According to HSE06, Au<sub>4</sub>In<sub>5</sub>Sn<sub>3</sub> in I-42m has a formation energy per atom of -0.21 eV per atom.
According to HSEsol, the Ti<sub>4</sub>MoBi(110) surface in C2/m (thickness t = 12.9 Å) has a calculated electronic band gap of 0.00 eV.
According to WC, Na<sub>2</sub>FeSe<sub>2</sub> in Ibam (remark: not the ground state) has a maximum site-projected spin moment of 3.137 μ_B.
According to LDA, neutral O<sub>i</sub> in Mg<sub>6</sub>CrMnO<sub>8</sub> in P4/mmm (32-atom host supercell) has a density of states N(E) averaged over approximately E<sub>F</sub> ± 0.4 eV of 0.059 states/eV per atom, a degree of spin polarisation around E<sub>F</sub> of 92.87 %, a net spin magnetization integrated over the cell of 16 μ_B and a maximum site-projected spin moment of 4.626 μ_B.